rev-vdW-DF2 run on α-quartz SiO2(0001) with 9.7 geminal silanols per nm², ordered monolayer of the aminosilane C15H35NOSi (O-H* + R-SiMe2(NMe2) → O-SiMe2R* + HNMe2, R = 11-hydroxyundecyl), 3.25 molecules per nm², 2 per cell (remark: this kind of calculation missed its lab check; such tilts were far too large) finished: mean tilt of the tails from the surface normal = 51.5 degrees
scalar-relativistic MP2 run on Se + Nb system (two neutral atoms in free space), lowest electronic state found, classical scattering, repulsive part of the potential, vs. center-of-mass energy (remark: not checked against measurements; less sure, as one determinant describes the pair poorly) finished: momentum-transfer cross section (at 100 eV) = 4.60 Å², momentum-transfer cross section (at 300 eV) = 2.86 Å², momentum-transfer cross section (at 1000 eV) = 1.51 Å², momentum-transfer cross section (at 3000 eV) = 0.810 Å²
r2SCAN on r2SCAN+rVV10 geometries run on clean Si(100)-p(2×2) with buckled dimers, C atom (bonded to O and Co; one of 2 alike) of intact adsorbed Co(CO)3(NO), coverage = 0.85/nm2 (remark: less sure, as electrons probably drifted into a level that the hole pulls down) finished: Bader charge of C (with the core hole, counting its charge) = 0.34 e, adsorbate's gain of Bader electrons with the core hole (which overstates the charge transfer) = 0.55
ωB97M-V without VV10//ωB97X-D3(BJ) run on gaseous InCl(NH3), name: amminechloroindium (remark: not checked against measurements) finished: mean static electronic polarizability = 11.2 Å³
RPBE on rev-vdW-DF2 geometries run on single Pt atom on free-standing ML 1H-NbS2 with one empty S column (remark: the same calculation in r2SCAN+rVV10 missed its lab check) finished: binding energy (at its deepest site, against the free atom, positive if bound) = 5.72 eV, energy relative to the free atom (at the transition state for passing through) = -4.35 eV, energy relative to an adatom on the pristine sheet (at its deepest site) = -2.43 eV, energy relative to an adatom on the pristine sheet (at the transition state for passing through) = -1.07 eV
LAK on r2SCAN geometries run on a-GaZnO (Ga:Zn = 1:5), O atom (bonded to 2 Ga and 1 Zn at 1.83 to 1.97 Å), pristine, quenched model 2 (remark: such values missed their lab check; a learned potential made the glass) finished: quadrupole coupling C_Q of ¹⁷O = 4.98 MHz
harmonic transition-state theory on rev-vdW-DF2 run on the reaction CH3NC* + O* → CH2NC* + OH* on Mo(110) (remark: this method missed its lab check on barriers) finished: log10 of the forward rate constant in s⁻¹ (200 °C, per site at unit coverages) = -4.9, log10 of the forward rate constant in s⁻¹ (300 °C, per site at unit coverages) = -1.9, log10 of the forward rate constant in s⁻¹ (400 °C, per site at unit coverages) = 0.2, log10 of the backward rate constant in s⁻¹ (300 °C, per site at unit coverages) = 8.2
r2SCAN-D4//ωB97X-D3(BJ) run on the gas-phase dissociative ionization e⁻ + SbFBr2 → SbFBr + Br⁺ + 2 e⁻ (remark: not checked against measurements) finished: thermochemical threshold energy at 0 K = 14.77 eV